[r²SCAN] RaPbSi2O6 in Cmcm, at 300 K: κ_L ∥ a (within one 100 nm grain) = 1.4 W/(m K), phonon thermal conductivity in the c direction inside one 100 nm grain = 2.3 W/(m K)
[r²SCAN] CoSi2 in Cmce: first (lowest) plasmon energy = 21.20 eV, width of the hyperbolic region = 0.13 eV
[r2SCAN+U shifted to the HSE06 gap] MgCoMn3O8 in Cm: refractive index at 53° from [001] at a wavelength of 589 nm = 2.69, refractive index at 589 nm for light polarized along b = 2.71, 589 nm refractive index along an indicatrix axis inclined at 15° to a = 2.79
[DD-RSH-CAM] Bi2TeS2 in R3m, Te monovacancy (V(Te)) (remark: further charges may be stable): charge-state transition level (2+/0) referenced to the VBM = 0.82 eV, charge-state transition level (2+/0) under the CBM = 0.26 eV
[HSE06] NdBiI6 in C2 (remark: 4f levels left out): theoretical band gap with SOC = 2.50 eV, theoretical min. direct gap (incl. SOC) = 2.64 eV
[r²SCAN] SrAs0.5Ru1.5O6 in P-31m, random substitutional alloy: spin magnetisation per atom = 0.00 μB/atom, (V − V_Vegard)/V_Vegard = 0.2 %
[r²SCAN] wurtz-kesterite Li2ZnGeSe4: rms displacement of Ge along the a axis at 298 K = 0.101 Å, RMS atomic displacement (Ge, b axis, 298 K) = 0.101 Å, √⟨u_c²⟩ of Ge at 298 K = 0.104 Å, rms displacement of Se along the a axis at 298 K = 0.114 Å, RMS atomic displacement (Se, b axis, 298 K) = 0.121 Å, √⟨u_c²⟩ of Se at 298 K = 0.115 Å
[r²SCAN] Mg2IrGa3 in R-3m, Mössbauer signal from 193Ir nuclei: QS(Ir) = 0.19 mm/s, electric field gradient V_zz at Ir = 1.26 ×10²¹ V/m², asymmetry parameter of the electric field gradient at Ir = 0.00
[r2SCAN+rVV10 with HSE06 band edges] K3Bi(0001) (P6_3/mmc)/BP(111)B (F-43m) heterojunction (remark: this method missed its lab check): valence band offset E_v(K3Bi) − E_v(BP) = 0.30 eV
[r²SCAN] GaPSeS3 in P1: vibrational Helmholtz energy A_vib at 298 K = 1 meV per atom
[r2SCAN+rVV10] Au(111)/Mo2C(101) stack: interface separation energy = 2.65 J m⁻², work of adhesion (capped at twice the metal surface energy) = 2.45 J m⁻², equilibrium contact angle = 0 deg
[HSE06] BaLa2CoS5 in I4/mcm: theoretical band-gap energy = 2.45 eV
[r2SCAN + spin-orbit coupling] Ge2As2Se5 in P-3m1, p-type transport (remark: The undoped crystal's own electrons and holes change the coefficient by 10 μV/K or more up to 10¹⁹ per cm³ at 600 K and up to 10¹⁹ at 900 K, and the second set's often at heavier doping and lower temperature too. Those values hang on the gap, and on giving electrons and holes the same relaxation time. r2SCAN usually makes a gap too narrow. HSE06 gives these bands a gap of 0.70 eV): Seebeck coefficient at 900 K and a carrier concentration of 1e+18 cm⁻³ = 20 uV/K
[r2SCAN + spin-orbit coupling] Cr4Mn in C2/m: orbital moment per Mn atom for M ∥ [0.55 0 1] = 0.006 Bohr magnetons, Mn orbital moment for magnetization along the b axis = 0.008 Bohr magnetons
[r²SCAN] ZrPt2Cu in Pmmn: electric field gradient V_zz at Pt = -10.2 ×10²¹ V/m², asymmetry parameter of the electric field gradient at Pt = 0.35
[r2SCAN+U] Li2NiAlO4 in P2/m: average electron effective mass = 4.80 m_0
[r²SCAN] CeCuAl3 in I4mm: average net Bader charge per Ce atom = 1.34 e, average net Bader charge per Cu atom = -2.37 e, average net Bader charge per Al atom = 0.34 e
[r2SCAN+rVV10 and r2SCAN] Mg2Ga2Se4S in P-3m1: hole polaron effective mass = 2.8 m_0
[r²SCAN] Sc2IrAuC in P4/mmm, 193Ir Mössbauer spectrum: QS(Ir) = -9.80 mm/s, electric field gradient V_zz at Ir = -63.5 ×10²¹ V/m², asymmetry parameter of the electric field gradient at Ir = 0.00
[r2SCAN + spin-orbit coupling] ScCoAs2 in P4/nmm: cobalt orbital moment m_orb for S ∥ a = 0.016 Bohr magnetons
[r2SCAN + spin-orbit coupling] K4P3 in Cmcm, n-type carriers (remark: The undoped crystal's own electrons and holes change the coefficient by 10 μV/K or more up to 10²⁰ per cm³ at 300 K, up to 10²¹ at 600 K and up to 10²¹ at 900 K, and the second set's often at heavier doping and lower temperature too. Those values, of which some even have their sign reversed, hang on the overlap, and on giving electrons and holes the same relaxation time. r2SCAN can close a real gap. HSE06 gives these bands no gap): Seebeck coefficient at 600 K and a carrier concentration of 1e+18 cm⁻³ = 3 uV/K, Seebeck coefficient at 600 K and a carrier concentration of 1e+19 cm⁻³ = 3 uV/K
[r²SCAN] LaPt2Ga5 in Immm: electric field gradient V_zz at Pt = -3.75 ×10²¹ V/m², asymmetry parameter of the electric field gradient at Pt = 0.91
[r²SCAN] PtAg3 in Pm-3m, neutral Ag monovacancy (V(Ag)), in the silver-rich limit (remark: ends as Pt on Ag's site, 5.0 Å from a vacancy of Pt): E_form = 0.94 eV
[r²SCAN] palmierite-type Sr3(PO4)2, temperature: 300 K: median free path of the heat carriers = 5.2 nm